DFT results

PdPt2B [Imma] was studied in DFT-r2SCAN, where its optical absorption per unit volume of a small spherical particle in water between 400 and 700 nm equals 17 μm²/μm³ and its optical absorption per unit volume of a small spherical particle in water between 700 and 1350 nm equals 5.0 μm²/μm³.
BaSrAu3 [Cmcm] was studied in DFT-r2SCAN, where its optical absorption per unit volume of a small spherical particle in water between 400 and 700 nm equals 26 μm²/μm³ and its optical absorption per unit volume of a small spherical particle in water between 700 and 1350 nm equals 10 μm²/μm³.
In4GeS3 [Pmmn] was studied in r²SCAN+rVV10, where its optical absorption per unit volume of a small spherical particle in water between 400 and 700 nm equals 14 μm²/μm³ and its optical absorption per unit volume of a small spherical particle in water between 700 and 1350 nm equals 7.9 μm²/μm³.
Co2TiIn [Fm-3m] was studied in DFT-r2SCAN, where its optical absorption per unit volume of a small spherical particle in water between 400 and 700 nm equals 8.8 μm²/μm³ and its optical absorption per unit volume of a small spherical particle in water between 700 and 1350 nm equals 4.8 μm²/μm³.
Ba2IrPtZn6 [Fm-3m] was studied in DFT-r2SCAN, where its optical absorption per unit volume of a small spherical particle in water between 400 and 700 nm equals 10 μm²/μm³ and its optical absorption per unit volume of a small spherical particle in water between 700 and 1350 nm equals 10 μm²/μm³.
GdCoSi3 [I4mm] was studied in DFT-r2SCAN, where its optical absorption per unit volume of a small spherical particle in water between 400 and 700 nm equals 12 μm²/μm³ and its optical absorption per unit volume of a small spherical particle in water between 700 and 1350 nm equals 3.9 μm²/μm³.
Within DFT-r2SCAN, Sc2MgFeC [P4/mmm] is found to have an optical absorption per unit volume of a small spherical particle in water between 400 and 700 nm of 18 μm²/μm³ and an optical absorption per unit volume of a small spherical particle in water between 700 and 1350 nm of 7.3 μm²/μm³.
Within DFT-r2SCAN, Ca2AgAu4Sn3 [P-4m2] is found to have an optical absorption per unit volume of a small spherical particle in water between 400 and 700 nm of 21 μm²/μm³ and an optical absorption per unit volume of a small spherical particle in water between 700 and 1350 nm of 6.8 μm²/μm³.
Li4MgGa [P6/mmm] was studied in DFT-r2SCAN, where its optical absorption per unit volume of a small spherical particle in water between 400 and 700 nm equals 33 μm²/μm³ and its optical absorption per unit volume of a small spherical particle in water between 700 and 1350 nm equals 4.1 μm²/μm³.
La2Ni3GaGe4 [P-4m2] was studied in DFT-r2SCAN, where its optical absorption per unit volume of a small spherical particle in water between 400 and 700 nm equals 15 μm²/μm³ and its optical absorption per unit volume of a small spherical particle in water between 700 and 1350 nm equals 6.8 μm²/μm³.
Within DFT-r2SCAN, FeRuIrGe [F-43m] is found to have an optical absorption per unit volume of a small spherical particle in water between 400 and 700 nm of 8.8 μm²/μm³ and an optical absorption per unit volume of a small spherical particle in water between 700 and 1350 nm of 3.5 μm²/μm³.
Sr2Sn3Ge [Pmm2] was studied in DFT-r2SCAN, where its optical absorption per unit volume of a small spherical particle in water between 400 and 700 nm equals 12 μm²/μm³ and its optical absorption per unit volume of a small spherical particle in water between 700 and 1350 nm equals 12 μm²/μm³.
ScPd12Bi3 [P4/mmm] was studied in DFT-r2SCAN, where its optical absorption per unit volume of a small spherical particle in water between 400 and 700 nm equals 12 μm²/μm³ and its optical absorption per unit volume of a small spherical particle in water between 700 and 1350 nm equals 3.9 μm²/μm³.
SrCaAl4 [F-43m] was studied in DFT-r2SCAN, where its optical absorption per unit volume of a small spherical particle in water between 400 and 700 nm equals 18 μm²/μm³ and its optical absorption per unit volume of a small spherical particle in water between 700 and 1350 nm equals 5.2 μm²/μm³.
Sr2Pd6AlP [R-3m] was studied in DFT-r2SCAN, where its optical absorption per unit volume of a small spherical particle in water between 400 and 700 nm equals 19 μm²/μm³ and its optical absorption per unit volume of a small spherical particle in water between 700 and 1350 nm equals 5.4 μm²/μm³.
Y2Zn5Al [Cmcm] was studied in DFT-r2SCAN, where its optical absorption per unit volume of a small spherical particle in water between 400 and 700 nm equals 19 μm²/μm³ and its optical absorption per unit volume of a small spherical particle in water between 700 and 1350 nm equals 5.5 μm²/μm³.